Calculated properties

With our DFT code (r2SCAN, Freysoldt), we obtain for fourfold vacancy beside Y in HfO2 at Δμ(O) = −4.5 eV a first-electron trap depth of 2.03 eV and an effective correlation energy U of 0.662 eV. Calculations on fourfold vacancy beside Ge in ZrO2 at Δμ(O) = −3 eV with VASP (PBEsol, Makov-Payne) yield a first-electron trap depth of 1.14 eV and an optical trap depth of the first electron of 2.92 eV. With our DFT code (r2SCAN, Freysoldt), we obtain for complex of a 4-fold coordinated vacancy with neighboring Sc and Hf atoms in Y2O3 for Δμ(O) = −4 eV a first-electron trap depth of 2.40 eV, a relaxation energy of the first added electron of 1.02 eV, an effective correlation energy U of 0.747 eV and a binding energy (BE) of -0.208 eV.